Computed values

Q: What does r2SCAN give for PtNiSi2 in P4mm?
A: The ΔHf is -0.46 eV/atom.

Task: estimate the r2SCAN+SOC result for P substituting for Ge in SnGe in P-3m1 (1 in 18) (remark: doubtful: it includes the strain energy of another functional's geometry).
Answer: substitution energy E_sub 0.58 eV

Task: estimate the SCAN result for a B-on-C substitution in TaNbC in P3m1, no. 156 (1 in 9).
Answer: density of electronic states g(E) within roughly 0.4 eV on either side of the Fermi level 0.341 states/eV per atom

Q: What does PBEsol give for the BaLiTeF(100) surface in P4/nmm, no. 129 (8.9 Å film)?
A: The mean nearest-neighbour distance is 2.607 angstrom, the slab thickness d between the centres of the outermost atoms is 6.675 angstrom and the minimum atomic pair distance r_min is 2.469 angstrom.

Q: What does PBEsol give for substitutional Zn in face-centered cubic elemental ruthenium (1 in 27)?
A: The substitution energy E_sub is 0.03 eV.

Q: What does PBEsol give for the (11-20) surface of Li3AgPCl in R3m (10.6 Å film)?
A: The EA is 2.93 eV.

Task: estimate the PBEsol result for a (11-20) surface slab of LuB2 (lutetium diboride) (about 10 Å thick, with Sc for the outermost Lu).
Answer: mean nearest-neighbour distance 2.011 angstrom, vertical distance between the top and bottom atoms 8.047 angstrom and shortest interatomic distance between a substituted site and the remainder of the film 2.582 angstrom

Task: estimate the LDA result for the BaAgAs(11-20) surface in P6_3/mmc, no. 194 (9.0 Å film).
Answer: E_vac − E_VBM 3.66 eV